Calculated properties

[r2SCAN+rVV10] half-Heusler LaPdBi, at 300 kelvin: lattice thermal conductivity = 3.1 W/(m K), isotopically pure lattice thermal conductivity = 3.1 W/(m K), lattice thermal conductivity in 100 nm grains = 2.3 W/(m K), lattice thermal diffusivity = 2.1 mm²/s, isochoric heat capacity = 1.49 MJ/(m³ K), heat capacity weighted anharmonic linewidth percent of frequency = 1.2
[DFT (r2SCAN)] La3Pd4Ge4 (space group Immm, no. 71): rms displacement at 298 K (La, a) = 0.091 Å, rms displacement at 298 K (La, b) = 0.094 Å, rms displacement at 298 K (La, c) = 0.097 Å, rms displacement at 298 K (Pd, a) = 0.115 Å, rms displacement at 298 K (Pd, b) = 0.103 Å, rms displacement at 298 K (Pd, c) = 0.096 Å
[HSE06 + spin-orbit coupling] Na2PtC2 (space group P-3m1): undoped Seebeck coefficient (a, 300 K) = -1043 μV/K, undoped Seebeck coefficient (a, 600 K) = -594 μV/K, undoped Seebeck coefficient (a, 900 K) = -438 μV/K, undoped Seebeck coefficient (c, 300 K) = -300 μV/K, undoped Seebeck coefficient (c, 600 K) = -85 μV/K, undoped Seebeck coefficient (c, 900 K) = -29 μV/K
[DFT (r2SCAN)] SrTi4(PO4)6 (space group R-3): formation energy = -2.85 eV per atom